Calculated properties

## GaAl₆PAs₆ in R3m, no. 160, neutral phosphorus self-interstitial (Pᵢ), 42 atoms per supercell, pure elements as reference
PBEsol results
formation energy: 2.43 eV

## SnGe₅Si₈ in R3m, no. 160, neutral missing germanium atom (v_Ge) (site 3 of 5), 42 atoms per supercell, pure elements as reference
PET-OMat-S (machine-learned potential) results
remark: doubtful: a label or description may not fit the structure that was computed
formation energy: 0.61 eV

## CaMg₄Rh in Pmma, no. 51, neutral magnesium-on-calcium antisite (Mg_Ca), 24 atoms per supercell, pure elements as reference
HSE06 results
remark: doubtful: it includes the strain energy of another functional's geometry
formation energy: 0.67 eV

## La₄SbSe₂S in Imma, no. 74, neutral missing antimony atom (v_Sb), 32 atoms per supercell, pure elements as reference
HSE06 results
remark: doubtful: it includes the strain energy of another functional's geometry
formation energy: 3.39 eV